| compound | symmetry | functional | result |
|---|---|---|---|
| C8H6BrN3S | P21/c | r2SCAN+rVV10 | distance between the nearest hydrogen and nitrogen atoms 1.02 Å; distance between the nearest carbon and hydrogen atoms 1.08 Å; distance between the nearest carbon and nitrogen atoms 1.30 Å; smallest carbon–carbon separation d_min 1.38 Å; distance between the nearest carbon and sulfur atoms 1.74 Å; distance between the nearest carbon and bromine atoms 1.90 Å |
| tetragonal Co2RuZnC (cobalt ruthenium zinc carbide) | P4/mmm | r2SCAN | distance between the nearest cobalt and carbon atoms 1.88 Å; distance between the nearest ruthenium and carbon atoms 1.98 Å; distance between the nearest ruthenium and zinc atoms 2.66 Å |
| orthorhombic CuHfInS2Se | Cmcm | r2SCAN | distance between the nearest copper and sulfur atoms 2.27 Å; distance between the nearest copper and selenium atoms 2.45 Å; distance between the nearest hafnium and sulfur atoms 2.57 Å; distance between the nearest indium and selenium atoms 3.21 Å |
| orthorhombic intermetallic Ba3Zn | Cmcm | r2SCAN+rVV10 | distance between the nearest barium and zinc atoms 3.48 Å |